## amorphous GeSe with one added Cu atom, charge state 0, averaged over the lowest-energy site in each cell
r²SCAN results
remark: not checked against measurements; a learned potential made the glass; charge or spin leaves the guest in some cells; an electronic state is unsure
E_sol (ref. bulk Cu): 0.14 eV
insertion energy relative to an isolated Cu atom: -3.75 eV

## Si₀.₅Ge₀.₅(100)-2×1 passivated with one chlorine atom per dimer atom, recoil ejection of GeCl from the surface, kick along the outward normal to the group GeCl as a whole, which has 1 Ge-Ge and 2 Ge-Si bonds to the surface and whose Ge lies 2.07 Å below the highest atom, 1.22 nm² cell at 0 K
r²SCAN results
remark: Bader's method divides the host's own bonds unreliably
net atomic charge from Bader analysis of the Ge atom about to be kicked: 0.31 e
mean Bader charge ⟨q_Ge⟩ of its bonding partners before the recoil: -0.11 e
mean Bader charge ⟨q_Si⟩ of its bonding partners before the recoil: 0.51 e

## a-Si₃N₄ with 4.3 NH₂/nm² and 4.3 NH/nm², reaction NH2* + tBuCOOH → O2CtBu* + NH3 (tBuCOOH = pivalic acid), 1.16 nm² of surface per supercell
HSE06-D3(BJ)//r2SCAN+rVV10 results
remark: r2SCAN+rVV10 missed its lab check on barriers; its edge-sharing tetrahedra may be unusually reactive; one patch of a glass that a learned potential made; the slab has a lower form
reaction barrier from the adsorbed state: 0.84 eV
ETS relative to the separated reactants: -0.25 eV

## gaseous SiMe4
PBE0-D3(BJ) results
dipole moment: 0.00 D
orbital energy of the HOMO: -8.31 eV
calculated E_gap (HOMO-LUMO): 8.05 eV
ZPE correction to the electronic energy: 386.2 kJ mol⁻¹
standard molar entropy at 298 K: 356 J/(mol K)
harmonic wavenumber of the strongest infrared band: 878 1/cm

## Zr₃Al(110) surface Al vacancy (L12, Al/Zr-terminated), most stable termination, unreconstructed
GGA-PBEsol results
remark: the same calculation in r2SCAN missed its lab check on pure metals' adatoms; a lower path may exist; this ideal face wouldn't be stable in equilibrium
migration energy barrier in the [001] direction: 1.31 eV

## TiCl₄/GaAs(110) adsorption system with a bare substrate, associative (non-dissociative) adsorption at 0.74 nm⁻²
r2SCAN+rVV10 results
remark: this method missed its lab check
Ead (negative values indicate attraction to the surface): -0.96 eV

## gas-phase dissociation Rh(Me-amd)(CO)2 → Rh(CO)2 + Me-amd, Me-amd: N,N'-dimethylacetamidinato
ωB97M-V//ωB97X-D3(BJ) results
remark: not checked against measurements
bond dissociation energy (BDE) at 0 K: 3.79 eV

## gas-phase ion-pair formation e⁻ + GeMe3(SiCl3) → GeMe2(SiCl3)⁺ + CH3⁻ + e⁻
PBE0-D3(BJ)//ωB97X-D3(BJ) results
remark: not checked against measurements
thermodynamic threshold energy at 0 K: 10.19 eV

## hexagonal SiC (P6₃mc), substitutional V on the Si site at the (3,1) single Shockley stacking fault on the (0001) plane, 4H polytype, Zhdanov stacking sequence running towards the silicon face, in the +1 charge state
r2SCAN (VASP) results
Q_Bader(V), site nearest the fault plane: 1.7 e
closest vanadium–carbon contact at the position nearest the plane of the fault: 1.920 Å
off-site shift Δr(V) at the site closest to the fault: 0.00 Å
net atomic charge of V from Bader analysis, far from the fault: 1.7 e
distance from V to its nearest C neighbor in the bulk-like region far from the fault: 1.922 Å
off-site shift Δr(V) at a site remote from the fault: 0.04 Å

## fcc Ir Σ9[11̄0](221) STGB
r²SCAN results
shortest Ir–Ir interatomic distance: 2.56 Å

## the gas-phase dissociative electron attachment e⁻ + ZnHF → ZnF + H⁻
B2GP-PLYP-D3(BJ)//ωB97X-D3(BJ) results
remark: not checked against measurements
thermodynamic threshold energy at 0 K: 2.85 eV

## the gas-phase reaction GaCpCl2 → GaCpCl + Cl
ωB97M(2)//PBE0-D3(BJ) results
remark: not checked against measurements
bond dissociation energy at 298 K (as an enthalpy): 404.8 kJ mol⁻¹